{"formula": "α-quartz GeO2", "sg": "P3121", "case": "Al on Ge's site next to Si on Ge's site, charge 0, spin 1/2, about C1 symmetry, nucleus: Ge with 4 O at 1.73 to 1.75 Å, 3.72 Å from the atom with the most spin", "xc": "HSE06", "remark": "HSE06, which gave the structure, may spread the hole too far", "germanium-73 quadrupole coupling constant (QCC) [MHz]": -14.0, "asymmetry parameter η": 0.70, "net spin within the atom's Voronoi cell [electrons]": 0.000}
{"formula": "baddeleyite (ZrO2)", "case": "complex formed by zirconium-site germanium and zirconium-site hafnium (Ge_Zr–Hf_Zr), charge +1, spin 1/2, about C1 symmetry, nucleus: Ge with 6 O at 1.85 to 2.15 Å, part of the defect, 2.88 Å from the atom with the most spin", "xc": "HSE06", "germanium-73 quadrupole coupling constant (QCC) [MHz]": -21.9, "asymmetry parameter η": 0.09, "net spin within the atom's Voronoi cell [electrons]": -0.003, "site-projected net spin of p character (PAW sphere) [electrons]": -0.002, "d-projected spin magnetization within the atom's PAW sphere [electrons]": -0.001}
{"formula": "AlN", "case": "complex formed by aluminum-site germanium and nitrogen-site oxygen (Ge_Al–O_N), charge +1, spin 1/2, about Cs symmetry, nucleus: Ge with 3 N at 1.89 to 1.90 Å, part of the defect and with the most spin", "xc": "DD-PBE0 on HSE06 geometries", "remark": "this charge is never the stable one", "germanium-73 quadrupole coupling constant (QCC) [MHz]": -7.98, "net spin within the atom's Voronoi cell [electrons]": 0.434}
{"formula": "corundum (Al2O3)", "case": "complex formed by oxygen-site carbon and aluminum-site germanium (C_O–Ge_Al), charge 0, spin 1/2, about C1 symmetry, nucleus: Ge with 1 C at 1.83 Å and 5 O at 1.88 to 2.09 Å, part of the defect, 1.83 Å from the atom with the most spin", "xc": "PBEsol on HSE06 geometries", "germanium-73 quadrupole coupling constant (QCC) [MHz]": 74.2, "net spin within the atom's Voronoi cell [electrons]": 0.012}
{"formula": "diamond (C)", "case": "complex formed by substitutional germanium and substitutional magnesium (Ge_C–Mg_C), charge -1, spin 1/2, about Cs symmetry, nucleus: Ge with 4 C at 1.86 to 2.01 Å and 1 Mg at 2.25 Å, part of the defect, 2.01 Å from the atom with the most spin", "xc": "HSE06", "germanium-73 quadrupole coupling constant (QCC) [MHz]": -40.3, "asymmetry parameter η": 0.37, "net spin within the atom's Voronoi cell [electrons]": 0.014, "net s-electron spin within the atom's projector augmented-wave sphere [electrons]": 0.003, "site-projected net spin of p character (PAW sphere) [electrons]": 0.004, "d-projected spin magnetization within the atom's PAW sphere [electrons]": 0.006}